Calculated properties

Within r2SCAN ΔSCF, a Ga atom (neighbours O at 1.84, 1.85, 1.90 and 2.28 Å; H at 1.59 Å; nearest metal Ga at 2.99 Å; 1.59 Å from the defect) at an O vacancy holding one H (charge +1; as H on metal; the missing O was bonded to 3 Ga; nearest metals Ga at 1.8 Å, Ga at 2.0 Å, Ga at 2.1 Å, Ga at 3.1 Å and Ga at 3.6 Å) in amorphous InGaO_x (In/Ga = 1/5) (remark: not checked against measurements; a learned potential made the glass; without the cell's charged background, about 0.2 eV higher per unit of positive charge) is found to have a gallium 2p core-level binding energy minus its mean value in the film without defects of -0.42 eV. Within optB88-vdW//rev-vdW-DF2, the reaction Rh(cod)(Cp)* + H* → Rh(cod)* + CpH* on Rh(100) (cod: 1,5-cyclooctadiene) (remark: this method puts whole depositions too far uphill) is found to have a reaction energy with each species adsorbed separately of -1.88 eV. a shorted capacitor of wurtzite Al0.67Sc0.33N (0001) between Mo(110) electrodes (8 cation planes thick, ordered alloy with zigzag chains of the rarer cation, bcc Mo strained to fit the film, abrupt single-domain model, with W in place of the metal of the electrode's first plane at its top interface, polarized toward the top interface, planes counted from the interface that the polarization points away from) was studied in r2SCAN+rVV10 (remark: not checked against measurements), where its Bader charge averaged over the cations in cation plane 1 equals 2.18 e, its Bader charge averaged over the cations in cation plane 2 equals 2.23 e, its Bader charge averaged over the cations in cation plane 3 equals 2.23 e, its Bader charge averaged over the cations in cation plane 4 equals 2.23 e, its Bader charge averaged over the cations in cation plane 5 equals 2.23 e and its Bader charge averaged over the cations in cation plane 6 equals 2.23 e. outward N transport at the C49-TiSi$_{2}$(021) surface terminated by Si (axes a < c < b, 1.2 N atoms/nm², from its most stable site 2.37 to 4.73 Å deep to that up to 2.37 Å deep) was studied in BEEF-vdW on rescaled rev-vdW-DF2 geometries (remark: not checked against measurements; the real surface would probably be partly covered by its own adatoms), where its E$_{a}$ (overall, without ZPE) equals 1.03 eV. Ruthenium on a lattice site in diamond-cubic Ge (space group Fd$\bar{3}$m, #227) (at the measured lattice, charge -1, spin 1/2, about C3v symmetry, nucleus: Ru with 4 Ge at 2.34 to 2.37 Å, part of the defect and with the most spin) was studied in DD-PBE0 on HSE06 geometries (remark: sensitive to the k-mesh), where its Voronoi atomic spin population ρ equals 0.293 electrons. A C atom (in C6H18ClInSbSi2; bonded to 3 H and Si; one of 6 alike) of the adsorbed product of the step O-InCl2* + Sb(SiMe3)3 → O-InCl(Sb(SiMe3)2)* + SiMe3Cl (earlier: InCl3 monomer binds at O-H and loses Cl as HCl) on α-cristobalite SiO$_{2}$(101) slab with single (Q3) silanols at a coverage of 4.9 nm⁻² (at a coverage of 0.61/nm²) was studied in r2SCAN ΔSCF on r2SCAN+rVV10 geometries (remark: not checked against measurements; the product may have lower forms; less sure, as electrons probably drifted into a level that the hole pulls down), where its core-level C 1s binding-energy shift (relative to C bonded to 3 H and Si in gaseous Sb(SiMe3)3) equals 0.22 eV and its final-state (screening) part of the C 1s shift (relative to C bonded to 3 H and Si in gaseous Sb(SiMe3)3) equals -0.49 eV. Within harmonic transition-state theory on RPBE//rev-vdW-DF2, the reaction Co(PF3)4* → Co(PF3)3* + PF3* on Co(0001) (remark: a bond is so stretched that an adsorbate may be little more than its pieces; a ligand is bound by another atom than usual) is found to have a log10 of the reverse rate coefficient in s⁻¹ per surface site at 300 °C, for unit coverages of the reacting species of -11.7. The band of the antisymmetric deformation of CH3 bonded to C (4 modes per cell) at the reacting site before the step ZnEt* → Zn* + Et* (earlier: ZnEt2 dissociates at its bond to Et) on bare (111)-oriented Ir (lateral cell size 1.0 nm²) was studied in rev-vdW-DF2 (remark: not checked against measurements), where its infrared intensity per cell for polarization perpendicular to the surface equals 1.7 km/mol. antipolar orthorhombic (Pbca) Hf0.5Zr0.5O2 with Lu on 6.25% of the cation sites and compensating vacancies on 1.56% of the O sites (clamped to the polar phase's (001) plane at +2% biaxial strain, in its own lowest orientation, one quasi-random Hf15Zr15Lu2O63 cell) was studied in r2SCAN+rVV10, where its effective coordination number of lutetium equals 6.4, its mean bond distance of Lu to its bonded neighbours equals 2.233 Å, its effective coordination number of hafnium equals 6.8, its mean bond distance of Hf to its bonded neighbours equals 2.145 Å, its effective coordination number of zirconium equals 6.7 and its mean bond distance of Zr to its bonded neighbours equals 2.157 Å. Within binary-encounter-Bethe (BEB) theory on Hartree-Fock orbitals with an ωB97M-V threshold, gaseous BMe2Ph (name: dimethyl(phenyl)borane) (remark: not checked against measurements) is found to have a 10 eV total electron ionisation (EI) cross-section of 0.307 Å², a 12 eV total electron ionisation (EI) cross-section of 1.04 Å², a 15 eV total electron ionisation (EI) cross-section of 2.81 Å², a 20 eV total electron ionisation (EI) cross-section of 7.10 Å², a 30 eV total electron ionisation (EI) cross-section of 13.5 Å² and a 50 eV total electron ionisation (EI) cross-section of 18.9 Å². An O atom (bonded to 3 In at 2.11 to 2.16 Å) in amorphous oxide with a metal composition of In:Ga:Zn = 4:1:1 (pristine structure from quench run 5) was studied in LAK on r2SCAN geometries (remark: such values missed their lab check; a learned potential made the glass), where its ¹⁷O quadrupolar coupling constant C_Q equals 2.72 MHz. Within B3LYP-D4/C-PCM with no outer waters, [Cr(CH$_{3}$N$_{5}$)$_{2}$(OH)$_{2}$(H$_{2}$O)$_{2}$]⁺ in aqueous solution (octahedral, quartet, ligand bound by 2 ring N, protonated at ring N ×2; ligand, in any protonation state: 5-aminotetrazolate) is found to have a highest harmonic vibrational frequency of 3804 cm^-1.